Computed values

With HSE06 ΔSCF on r2SCAN+rVV10 geometries, we obtain for a surface In atom (bonded to 5 O, and to F of the adsorbate; 1.4 Å below the adsorbate-free surface's top heavy atom; one of 2 alike) beside reacted MoF6 (split into F5MoO (with O from the slab, on In) and F (on In)) on (111) facet of In2O3 in the bixbyite structure, hydroxylated to 3.4 bridging OH per nm² (surface coverage 0.56 nm⁻²) (remark: its lab check passed, but had no case like this; other products may be lower) a core-level In 3d5/2 binding-energy shift (relative to the substrate's own line) of 0.56 eV.
Calculations on platinum impurity atoms dissolved in orthorhombic Mo2C (space group Pbcn) (chemical-potential range limited by precipitation of the pure elements or by vacancies forming spontaneously, without other compounds as competing phases) with optB86b-vdW on r2SCAN geometries (remark: the same calculation in r2SCAN missed its lab check) yield an equilibrium activation energy of diffusion by Mo vacancies, from its most stable site (Mo-rich) of 5.07 eV and an equilibrium activation energy of diffusion by Mo vacancies, from its most stable site (C-rich) of 4.79 eV.
Calculations on a surface Ti atom (bonded to 5 N, and to C of the adsorbate; 0.2 Å above the adsorbate-free surface's top heavy atom) beside the adsorbed product of the step AlMe2Cl → AlMeCl* + Me* on bare TiN(100) (coverage 0.86 per nm²) with r2SCAN+rVV10 (remark: the program warned about the relaxation's electronic state; the product may have lower forms) yield a shortest bond length Ti-N of 2.10 Å, a longest bond length Ti-N of 2.31 Å and a bond length Ti-C (to the adsorbate) of 2.14 Å.
Calculations on a short-circuited W(110)/wurtzite Al0.67Sc0.33N(0001)/W(110) capacitor (8 cation planes thick, ordered alloy with zigzag chains of the rarer cation, bcc W strained to fit the film, abrupt single-domain model, with 1 N added for each outermost cation at its top interface, polarized away from the top interface, planes counted from the interface that the polarization points away from) with r2SCAN+rVV10 (remark: not checked against measurements; an electrode reconstructed) yield a mean cation Bader charge in cation plane 7 of 2.22 e and a mean cation Bader charge in cation plane 8 of 2.10 e.
Calculations on a vacancy–Zr defect pair (V_O–Zr_Hf) in monoclinic HfO2 (space group P21/c) (charge +1, spin 1/2, on the O site with 3 Hf at a mean 2.08 Å, about C1 symmetry, nucleus: Zr with 6 O at 2.03 to 2.24 Å, part of the defect and with the most spin) with PBEsol on HSE06 geometries (remark: the isotropic part is numerically unsure by about 3 MHz; the isotropic part lacks core polarization) yield an isotropic ⁹¹Zr hyperfine coupling a of -91.2 MHz.
Calculations on W_Hf near the a-HfO2/monolayer WS2 interface (z = 5.7 Å into a-HfO2 (z = 0 at interface 1), bonding neighbors: 6 O) with r2SCAN+rVV10 (remark: one site in one model; one charge is only metastable; the same calculation in HSE06 missed its lab check) yield a transition level above valence band of monolayer WS2 (+1/0) of 2.10 eV.
Calculations on Gd at the Ga position (Gd_Ga) in rhombohedral GaInZnO4 (space group R3m) (chemically ordered cell with 1 × 10²⁰ neutral defects per cm³, at 300 K within the relaxation time approximation) with HSE06 (partly with r2SCAN force constants) + T-matrix and Boltzmann transport (remark: the same calculation in r2SCAN missed its lab check; the real, disordered material conducts heat much less well) yield a phonon frequency (below which 50% of the heat is carried) of 1.4 THz and a phonon mean free path (below which 50% of the heat is carried) of 210 nm.
Calculations on an O atom (bonded to 2 Zr at 1.90 to 2.00 Å with an angle of 120°; 2.4 Å from the defect's centre; 0.2 Å into the amorphous SiO2 from the interface) at interstitial H (charge -1; 2.5 Å into the amorphous SiO2 from the interface) in a stack of bilayer of a-ZrO2 on top of a-SiO2 with r2SCAN ΔSCF on HSE06 geometries (remark: atoms' shifts narrowly missed their lab check; one small model of the interface; includes this model's interface dipole) yield a core-level O 1s binding-energy shift (relative to the mean line inside the amorphous ZrO2 without the defect) of -1.00 eV.
Calculations on Mn on Ga's site in zinc-blende GaAs (space group F-43m) (charge -1, spin 5/2, about Td symmetry, nucleus: Ga with 4 As at 2.44 to 2.46 Å, 8.03 Å from the atom with the most spin, mean of 12 alike) with HSE06 hybrid DFT (remark: the isotropic part lacks core polarization) yield an isotropic ⁶⁹Ga hyperfine coupling a of 1.56 MHz and an axial ⁶⁹Ga hyperfine coupling b (A∥ = a + 2b) of 0.07 MHz.
With ωB97M-V/C-PCM//B3LYP-D4 with no outer waters, we obtain for the aqueous reduction half-cell reaction [TiF(OH)3(H2O)2] + H⁺ + e⁻ ⇌ [TiF(OH)2(H2O)3] (remark: the same calculation in ωB97M-V/SMD missed its lab check) a standard reduction potential vs SHE of -0.37 V.
Calculations on B on C's site next to Sn on C's site in C (space group Fd-3m) (charge 0, spin 1/2, about C3v symmetry, nucleus: Sn with 6 C at 1.89 to 2.56 Å and 1 B at 1.94 Å, part of the defect, 1.94 Å from the atom with the most spin) with PBEsol on HSE06 geometries (remark: the isotropic part lacks core polarization) yield an isotropic ¹¹⁹Sn hyperfine coupling a of -1262 MHz and an axial ¹¹⁹Sn hyperfine coupling b (A∥ = a + 2b) of -400 MHz.
With optB88-vdW//rev-vdW-DF2, we obtain for the Al(Me-amd)(CH3)2 adsorbate on the (111) face of nickel (Me-amd: N,N'-dimethylacetamidinate) (remark: the same calculation in rev-vdW-DF2 missed its lab check on binding energies) a harmonic free energy of adsorption at 10 Pa (300 °C) of 0.07 eV.